First-principles data

When CoRu₂Ta in P4/mmm is calculated with DFT-PBEsol, the lowest optical phonon at the zone centre (negative if imaginary) is 127.6 cm⁻¹, the resistivity from phonons at 300 K (in the basal plane) is 12.11 μΩ cm, the resistivity from phonons at 300 K (along c) is 12.42 μΩ cm, the electron-phonon coupling constant λ is 0.489 and the electrons' mean free path at 300 K is 5.922 nm.
When FeIr7 in Fm-3m (at 10 GPa) is calculated with DFT-PBEsol (remark: not the ground state), the spin polarisation near the Fermi level is 23.70 % and the largest spin moment on one atom is 2.405 μB.
When Mg3Hg5S6Se2 in P3m1 is calculated with PET-OMat-S (machine-learned potential), the shear modulus (Hill average) is 16.45 GPa, the Young's modulus (Hill average) is 44.33 GPa, the elastic constant C11 is 71.48 GPa, the elastic constant C12 is 40.84 GPa, the elastic constant C13 is 32.37 GPa and the elastic constant C33 is 81.92 GPa.
We ran DFT-PBEsol on YKTe₂ in R3m and found that its static permittivity is 13.5.
When unstrained Fe3Ge (cubic, Pm-3m) is measured, the saturation moment per atom is 1.65 μB. We ran DFT-r2SCAN on Fe₃Ge in Pm3̄m (-2% uniaxial strain along [111]) and found that its net moment is 1.95 μB/atom.
We ran DFT-PBEsol on TiTe in Pnma and found that its density of states within about 0.4 eV of the Fermi level is 0.736 states/eV per atom and its highest zone-centre vibration of the computed cell is 258.6 cm⁻¹.
We ran r2SCAN+D3(BJ)-ATM on ordered CuIn₀.₅Al₀.₅S₂ in I4̄2m (-4.5% uniaxial strain along [001], other dimensions held) and found that its energy relative to the unstrained cell is 13.88 meV/atom and its uniaxial stress, positive in tension is -5.201 GPa.
We ran DFT-r2SCAN on ordered CuGa₀.₅In₁.₅ in P4̄m2 and found that its density is 7.621 g/cm³, its mean distance to the nearest neighbour is 2.662 Å, its lattice constant a is 4.366 Å, its lattice constant c is 6.187 Å and its mean distance from the In site to its 4 nearest neighbours is 2.690 Å.
We ran DFT-PBEsol on CSi₅ in P2/m and found that its energy of formation is 0.24 eV/atom.
We ran DFT-HSE06 on Ge2SeTe in R-3m and found that its calculated smallest direct gap is 0.537 eV.
We ran DFT-r2SCAN on MgCd3S4 in C2/m and found that its volume is 19.7 Å³/atom.
We ran DFT-r2SCAN on Al₄In₂P₃Sb₃ in P3m1 (on the lattice of In2Ga4P3Sb3) and found that its mean distance to the nearest neighbour is 2.479 Å and its mean distance from the Al site to its 4 nearest neighbours is 2.551 Å.
We ran DFT-r2SCAN on half-Heusler PtTiGe in F4̄3m (remark: without LO-TO splitting) and found that its top optical phonon is 248 cm-1.
When stannite Cu2ZnGeS4 in I-42m (+2.4% uniaxial strain along [001]) is calculated with HISS (remark: without LO-TO splitting), the top optical phonon is 406 cm-1.
When PtSrO₃ in Imma is calculated with DFT-HSE06, the lowest optical phonon at the zone centre (negative if imaginary) is 103.2 cm⁻¹.
When Ba2CaB2Se4O2 in P-1 is calculated with DFT-r2SCAN, the calculated band gap is 3.07 eV.
When ordered CaZn₂S₂.₅Se₀.₅ in P3m1 is calculated with evGW0@r2SCAN, the calculated smallest direct gap is 2.930 eV.
When Mn₂SnS₆ in P3̄m1 is calculated with rVV10, the bulk modulus is 39 GPa.
We ran DFT-r2SCAN on Hf2RhAg3 in P4mm and found that its volume is 17.8 Å³/atom.
We ran DFT-PBEsol on Al₇PAs₆ in R3m (remark: without LO-TO splitting) and found that its top optical phonon is 437 cm-1.
When CH3Cl in Cmc21 (at 6 GPa) is calculated with HSE06+D3 (remark: without LO-TO splitting), the top optical phonon is 3234 cm-1.
We ran MACE-MPA-0 (machine-learned potential) on MoSi₂C₃ in P6₃mc and found that its bulk modulus is 180 GPa.
When BiNaFr₂H₂F₄ in I4/mmm is calculated with PET-MAD-S 1.6 (machine-learned potential), the volume is 20.2 Å³/atom.
When Hg2SeTe in I-42d is calculated with vdW-DF-cx (remark: doubtful: it includes the strain energy of another functional's geometry), the energy of formation is -0.09 eV/atom.